HISS+SOC gives Ba₂LiO₂Br (R3̄m) (at the lattice parameters of Sr₂LiO₂Br) a theoretical bandgap energy of 5.12 eV.
DFT (r2SCAN) predicts that GaAl2B2Sb5 (R3m) has a cell volume per atom of 24.7 Å³ per atom.
HSEsol predicts that LuSc2InN4 (Pmmm) has a theoretical Eg^dir of 1.649 eV.
DFT (r2SCAN) predicts that Zn2SeTe (P-4m2) (+1.5% uniaxial strain along [001]) has a theoretical Eg^dir of 1.435 eV. As measured, unstrained ZnSe0.5Te0.5 (alloy, F-43m) has a band gap of 2.12 eV.
DFT (PBEsol) predicts that Pt₄AgTiCu₄ (Pmmm) has a cell volume per atom of 13.7 Å³ per atom.
PBE0 predicts that AgTlTe (Pnma) (+1.6% biaxial strain in the (001) plane, other dimensions held) has a theoretical Eg^dir of 1.782 eV.
DFT (r2SCAN) gives MgCrTeO₆ (P312) a formation energy per atom of -1.86 eV/atom.
rMS-RPBEl gives V2MoSi2 (P4/mbm) a cell volume per atom of 13.5 Å³ per atom.